First-principles data

r2SCAN predicts that an O vacancy with added S near the interface of amorphous SiO2 on amorphous InGaZnO4 (1.2 Å into the amorphous InGaZnO4 from interface 2) (remark: one site in one model; not checked against measurements) has a binding energy of S relative to a free S atom (positive if bound), charge state 0 before and after binding of 5.02 eV and a S binding energy with E<sub>F</sub> at the conduction band edge of a-InGaZnO<sub>4</sub> (free-atom reference, positive = bound) of 5.02 eV.

r2SCAN gives defect complex of an oxygen vacancy and an added sulfur atom near the a-Al<sub>2</sub>O<sub>3</sub>/a-InGaZnO<sub>4</sub> heterointerface (5.1 Å into the amorphous Al2O3 from interface 1) (remark: one site in one model; not checked against measurements) a binding energy of S relative to a free S atom (positive if bound), charge state +1 before and after binding of 3.26 eV and a binding energy of S relative to a free S atom (positive if bound), charge state 0 before and after binding of 5.27 eV.